wurtzite GaN, interstitial tantalum atom (Ta(i)), charge +3 by hybrid DFT (HSE06) (remark: rough, as a distortion around the defect is nearly unstable) -> Ta self-force constant along the softest principal axis 17.1 eV/Å², Ta self-force constant in the principal direction of intermediate stiffness 32.2 eV/Å², maximum principal value of the onsite force-constant tensor Φ_ii of the tantalum atom 44.4 eV/Å²